rock-salt KCl (Fm-3m), (001) surface, 9.4 Å film by HSE → computed smallest valence-to-conduction band gap at the same k-point 6.190 eV; vs experiment: bulk KCl (NaCl structure, Fm-3m): band gap 8.5 eV (approximate value)
Ta, (110) film, ≈14-Å-thick layer by GGA-PBEsol → electronic density of states near the Fermi level (within about 0.2 eV) 1.246 states/eV per atom
Lu3ScS4 (Pm-3m), neutral vacant S site (VS) (next to 6 Lu), pure-element reservoirs, 32-atom supercell by SevenNet-0 (machine-learned potential) → E_f 3.95 eV
MgZnSiS4 (Imma) by GGA-PBEsol → speed of sound (shear waves, polycrystal) 2.937 km/s, Debye temperature derived from elastic moduli 371.3 K